HSE06 gives a (010)-oriented surface of Lu2Cu(SO4)2(TeO3)2 (space group P-1, triclinic) (O-terminated, with 2 O beneath, from the bulk band edges) an E_vac − E_CBM of 3.63 eV.
r²SCAN gives a (010)-oriented surface of BaZr2F10 (space group C2/c, monoclinic) (terminated by 2 F, with BaF2 beneath, from the bulk band edges) an E_vac − E_CBM of 2.41 eV.
HSE06 gives a (130)-oriented surface of K2NaInSb2 (space group Cmce, orthorhombic) (K-terminated, with Sb, K, NaIn, Sb, K and Sb beneath, from the bulk band edges) an E_vac − E_CBM of 1.76 eV.
r2SCAN+rVV10 gives a (101)-oriented surface of Cu2MgSnTe4 (space group I-42m, tetragonal) (terminated by a half-occupied layer of Mg, with Te beneath, from the bulk band edges) an E_vac − E_CBM of 4.79 eV.
r²SCAN gives a (11-23)-oriented surface of huntite-type YSc3(BO3)4 (terminated by a half-occupied layer of O, with a half-occupied layer of Sc, B, 2 O, 2 O (out of 3 O), a half-occupied layer of B, Sc, 2 O, 2 O and B beneath, from the bulk band edges) an E_vac − E_CBM of 1.93 eV.
r²SCAN gives a (0001)-oriented surface of hexagonal CrSi2 (CrSi2-terminated, with CrSi2 beneath, from the bulk band edges) an E_vac − E_CBM of 3.55 eV.
HSE06 gives a (001)-oriented surface of Mg2Sn2AsP3 (space group C2, monoclinic) (terminated by a half-occupied layer of As, with Mg beneath, from the bulk band edges) an E_vac − E_CBM of 3.13 eV.
HSE06 predicts that a (110)-oriented surface of CuInSeS (space group Cc, monoclinic) (Cu-terminated, with S beneath, from the bulk band edges) has an E_vac − E_CBM of 4.89 eV.
r²SCAN predicts that a (101)-oriented surface of LiZn(SO4)F (space group Pnma, orthorhombic) (terminated by O (out of S2O2), with SF (out of SOF) and O beneath, from the bulk band edges) has an E_vac − E_CBM of 3.45 eV.
r2SCAN+rVV10 predicts that a (001)-oriented surface of AgCuCdSiTe4 (space group I-4, tetragonal) (terminated by a half-occupied layer of AgCu, with 2 Te beneath, from the bulk band edges) has an E_vac − E_CBM of 3.96 eV.
r²SCAN gives a (100)-oriented surface of SrGd2O4 (space group Pnma, orthorhombic) (terminated by a half-occupied layer of Sr, with O, O and Gd beneath, from the bulk band edges) an E_vac − E_CBM of 0.09 eV.
HSE06 gives the (20-1) surface of Ba2Ta6O15(TeO3)2 (space group C2/m) (ending in half a plane of O over 3 O, from the bulk band edges) an E_vac − E_CBM of 3.30 eV.
HSE06 gives a (210)-oriented surface of BiMnSnO6 (space group P4_2nm, tetragonal) (terminated by 4 O, with O, BiMnSnO (out of BiMnSnO2) and 3 O beneath, from the bulk band edges) an E_vac − E_CBM of 6.24 eV.
r²SCAN predicts that a (001)-oriented surface of K2PbO2 (space group P-1, triclinic) (K-terminated, with Pb beneath, from the bulk band edges) has an E_vac − E_CBM of 0.83 eV.
r2SCAN+rVV10 predicts that a (100)-oriented surface of CsBiGeS4 (space group P2_1/c, monoclinic) (BiS2-terminated, with S beneath, from the bulk band edges) has an E_vac − E_CBM of 3.59 eV.
HSE06 predicts that a (10-1)-oriented surface of LiSr2ReN4 (space group P2_1/m, monoclinic) (Li-terminated, with Sr beneath, from the bulk band edges) has an E_vac − E_CBM of 0.64 eV.
r²SCAN predicts that a (11-22)-oriented surface of SrPdTeO6 (space group P312, trigonal) (O-terminated, with 2 O beneath, from the bulk band edges) has an E_vac − E_CBM of 4.75 eV.
HSE06 predicts that a (1-10)-oriented surface of SnP2O7 (space group P-1, triclinic) (O-terminated, with O and PO beneath, from the bulk band edges) has an E_vac − E_CBM of 4.19 eV.
HSE06 gives the (310) surface of cubic PbTiO3 (space group Pm-3m) (ending in half a plane of O over PbTiO, from the bulk band edges) an E_vac − E_CBM of 3.08 eV.
r2SCAN+rVV10 predicts that the (100) surface of cotunnite-type PbBr2 (space group Pnma) (ending in Br over Pb and Br, from the bulk band edges) has an E_vac − E_CBM of 3.68 eV.
HSE06 predicts that a (100)-oriented surface of As2Se3 (space group C2/m, monoclinic) (Se-terminated, with As beneath, from the bulk band edges) has an E_vac − E_CBM of 4.34 eV.
HSE06 predicts that a (100)-oriented surface of SrCo3(P2O7)2 (space group P2_1/c, monoclinic) (terminated by O (out of PO), with a half-occupied layer of Sr, P (out of PO) and O beneath, from the bulk band edges) has an E_vac − E_CBM of 2.60 eV.
HSE06 gives a (010)-oriented surface of CuScW2O8 (space group P-1, triclinic) (terminated by a half-occupied layer of Cu, with O beneath, from the bulk band edges) an E_vac − E_CBM of 4.28 eV.
r²SCAN predicts that the (100) surface of La2O(CN2)2 (space group C2/c) (ending in N over C, from the bulk band edges) has an E_vac − E_CBM of 3.04 eV.
r2SCAN+U gives a (001)-oriented surface of Mn(SeO3)2 (space group P2_1/c, monoclinic) (terminated by a half-occupied layer of Mn, with O beneath, from the bulk band edges) an E_vac − E_CBM of 6.23 eV.
HSE06 predicts that the (100) surface of Na2ZnCl4 (space group Pnma) (ending in Na over 2 Cl, from the bulk band edges) has an E_vac − E_CBM of 1.69 eV.
HSE06 gives the (021) surface of β-TeO2 (space group Pbca) (ending in O over Te, from the bulk band edges) an E_vac − E_CBM of 2.46 eV.
HSE06 gives the (10-11) surface of hexagonal PuH3 (space group P63/mmc) (ending in H over 2 H, from the bulk band edges) an E_vac − E_CBM of 4.02 eV.
HSE06 predicts that a (010)-oriented surface of Ag2FeGeSe4 (space group Pmn2_1, orthorhombic) (Ag2Se2-terminated, with FeGeSe beneath, from the bulk band edges) has an E_vac − E_CBM of 4.39 eV.
r²SCAN gives a (010)-oriented surface of Sr2VN3 (space group C2/c, monoclinic) (terminated by 2 Sr, with 2 N beneath, from the bulk band edges) an E_vac − E_CBM of 0.54 eV.
When Y2O3 (Ia-3) is measured, the electron affinity is 1.84 eV. HSE06 gives a (010)-oriented surface of monoclinic Y2O3 (space group C2/m, monoclinic) (Y2O3-terminated, with Y2O3 beneath, from the bulk band edges) an E_vac − E_CBM of 0.01 eV.
HSE06 gives a (31-1)-oriented surface of Ca2Rh3O8 (space group C2/m, monoclinic) (terminated by 2 O, with Rh beneath, from the bulk band edges) an E_vac − E_CBM of 4.54 eV.